Simulation summary

La4CoCu in No. 11; DFT-r2SCAN; E_form -0.03 eV per atom
BaAl2Sn2 in P4/nmm; DFT-r2SCAN; E_form -0.34 eV per atom
Y3ZrBi5 in No. 193; r2SCAN+rVV10; E_form -0.82 eV per atom
Ca2PdAu in P4/mmm; DFT-r2SCAN; E_form -0.75 eV per atom